compound & system & theory & remark & result \\
\hline
bare Ru(0001) & reaction Ru(tmm)(CO)3 → C7H5O3Ru* + H* (by C-H scission; Ru(tmm)(CO)3 = tricarbonyl(trimethylenemethane)ruthenium) at a full inhibitor layer of butylphosphonic acid (bound by BuPO3H2 → PC4H10O3* + ½ H2; 5.7 per nm²), less one molecule per cell,, 1.57 nm² cell & r²SCAN+rVV10 & not checked against measurements; the reference layer relaxed to a lower form; the top may be a constrained point on the way into the layer & transition-state energy (relative to the separated reactants) 1.56 eV; shift of the transition-state energy by the inhibitor (inhibited less uninhibited surface, each at its best site) 5.19 eV \\
amorphous HfO2 with 6.7 OH per nm² & reaction O-H* + HfCp(NMe2)3 → O-Hf(C5H5)(NMe2)2* + HNMe2 (HfCp(NMe2)3 = (cyclopentadienyl)tris(dimethylamido)hafnium) at a full inhibitor layer of pyrrole (bound by pyrrole + OH* → C4H4N* + H2O; 3.3 per nm²), less one molecule per cell,, 1.19 nm² cell & optB88-vdW//r²SCAN+rVV10 & not checked against measurements; an unconfirmed saddle; one patch of a glass that a learned potential made & transition-state energy (relative to the separated reactants) -0.01 eV; activation barrier (from the adsorbed state) 1.64 eV; shift of the transition-state energy by the inhibitor (inhibited less uninhibited surface, each at its best site) 1.72 eV \\
amorphous Al2O3 & reaction Al-O + NH3 → Al-NH2 + H-O of one molecule with one Al-O bond, at one 1.83 Å bond picked for a low transition state, with the attacked Al bonded to 5 O, and the leaving O to 3 Al at angles of 118° and 148° to the bond & r²SCAN+rVV10 & barely checked against measurements; a learned potential made the glass; other bonds change too; probably about 0.2 eV too low, to judge by coupled cluster on molecules; the search is unsure in glasses with a metal; includes a lasting rearrangement of the glass & transition-state energy (relative to the free gas and the empty glass) 0.34 eV \\
a-SiO$_{2}$ with a surface OH coverage of 4.1 per nm² & reaction O-H* + Ru(tmm)(CO)3 → O-Ru(CO)3(tmm·H)* (Ru(tmm)(CO)3 = tricarbonyl(trimethylenemethane)ruthenium) at a full inhibitor layer of butyl(dimethylamino)dimethylsilane (bound by SiMe2(nBu)(NMe2) + H* → SiC6H15* + C2H7N; 2.1 per nm²), 1.45 nm² supercell & ωB97M-V//r²SCAN+rVV10 & not checked against measurements; from a constrained structure, not a true saddle; one patch of a glass that a learned potential made; the slab has a lower form & transition-state energy (relative to the separated reactants) 1.17 eV; activation barrier (from the adsorbed state) 1.64 eV; shift of the transition-state energy by the inhibitor (inhibited less uninhibited surface, each at its best site) 1.04 eV \\
β-Si3N4(0001) with 6.0 OH and 6.0 NH per nm², carrying the product of Ru(dmbd)(CO)3 → Ru(dmbd)(CO)2* + CO & reaction Ru(dmbd)(CO)2* + H2 → Ru(dmbd)(CO)(H2)* + CO, 1.50 nm² supercell & optB88-vdW//r²SCAN+rVV10 & not checked against measurements; the reference surface relaxed to a lower form; the slab has a lower form & transition-state energy (relative to the separated reactants) 1.59 eV; largest barrier from a minimum on the path itself 1.64 eV; reaction energy (from the separated reactants to the adsorbed products) 1.38 eV; reaction energy (from the separated reactants to the separated products) 1.47 eV; desorption energy of the gaseous product 0.09 eV \\
bare (110) face of molybdenum & reaction MoCl5 → MoCl4* + Cl* at a full inhibitor layer of bis(dimethylamino)dimethylsilane (bound by SiMe2(NMe2)2 → SiC6H17N2* + ½ H2; 2.0 per nm²), 1.54 nm² supercell & rev-vdW-DF2//r²SCAN+rVV10 & not checked against measurements; from a constrained structure, not a true saddle; the inhibitors move aside, over an unknown barrier & transition-state energy (relative to the separated reactants) -4.98 eV \\
bare W(110) & reaction Hf(NMe2)4 → C8H23HfN4* + H* (by C-H scission; Hf(NMe2)4 = tetrakis(dimethylamido)hafnium) at a full inhibitor layer of benzotriazole (bound by benzotriazole → C6H5N3*; 2.0 per nm²), 1.48 nm² cell & r²SCAN+rVV10 & not checked against measurements & transition-state energy (relative to the separated reactants) -0.28 eV; activation barrier (from the adsorbed state) 0.85 eV; shift of the transition-state energy by the inhibitor (inhibited less uninhibited surface, each at its best site) 3.34 eV; reaction energy (from the separated reactants to the adsorbed products) -0.75 eV \\
bare C54-phase TiSi$_{2}$(001) & reaction Hf(NMe2)4 → Hf(NMe2)3* + NMe2* (Hf(NMe2)4 = tetrakis(dimethylamido)hafnium) at a full inhibitor layer of pyridine (bound by pyridine → C5H4N* + H*; 3.8 per nm²), 1.57 nm² supercell & rev-vdW-DF2//r²SCAN+rVV10 & not checked against measurements; an unconfirmed saddle; the inhibitors move aside, over an unknown barrier; the slab has a lower form & transition-state energy (relative to the separated reactants) 2.13 eV; activation barrier (from the adsorbed state) 2.73 eV; shift of the transition-state energy by the inhibitor (inhibited less uninhibited surface, each at its best site) 4.74 eV \\
bare Cu(111) & reaction Ru(EtCp)2 → C14H17Ru* + H* (by C-H scission; Ru(EtCp)2 = bis(ethylcyclopentadienyl)ruthenium) at a full inhibitor layer of butylamine (bound by BuNH2 → C4H10N* + ½ H2; 6.1 per nm²), 1.48 nm² cell & r²SCAN+rVV10 & not checked against measurements; a surface atom is drawn up, over an unknown barrier; an inhibitor lifts off the surface, over an unknown barrier; from a constrained structure, not a true saddle; includes a rearrangement of the surface & transition-state energy (relative to the separated reactants) 2.97 eV; activation barrier (from the adsorbed state) 3.39 eV; shift of the transition-state energy by the inhibitor (inhibited less uninhibited surface, each at its best site) 3.02 eV \\
clean (100)-oriented TiN surface & reaction C4H12NSi* + H2O → C4H13NOSi + H* at a full inhibitor layer of bis(dimethylamino)dimethylsilane (bound by SiMe2(NMe2)2 → SiC4H12N* + C2H6N*; 1.1 per nm²), 1.78 nm² supercell & r²SCAN+rVV10 & this method missed its lab check on layers' densities and losses; from a constrained structure, not a true saddle; its electronic state is in doubt & transition-state energy (relative to the separated reactants) 1.77 eV \\
hydroxylated monoclinic ZrO2(-111), with 4.5 bridging OH per nm² & reaction MoCl5 → MoCl4* + Cl* at a full inhibitor layer of trimethoxy(propyl)silane (bound by Si(nPr)(OMe)3 + H* → SiC5H13O2* + CH4O; 2.3 per nm²), 1.33 nm² cell & HSE06-D3(BJ)//r²SCAN+rVV10 & not checked against measurements; a higher saddle may lie on the way; from a constrained structure, not a true saddle & transition-state energy (relative to the separated reactants) 2.05 eV; activation barrier (from the adsorbed state) 2.71 eV; shift of the transition-state energy by the inhibitor (inhibited less uninhibited surface, each at its best site) 5.47 eV \\
Cu$_{2}$O(100) with bridging OH at an areal density of 5.6/nm², standing in for copper's native oxide & reaction [C2H3O2]* + MoCl5 → Cl* + [C2H3O2]MoCl4* at a full inhibitor layer of acetic acid (bound by AcOH + OH* → C2H3O2* + H2O; 5.6 per nm²), less one molecule per cell,, 1.43 nm² supercell & rev-vdW-DF2//r²SCAN+rVV10 & not checked against measurements; from a constrained structure, not a true saddle; the constraint may raise the top & transition-state energy (relative to the separated reactants) -0.32 eV; activation barrier (from the adsorbed state) 0.44 eV \\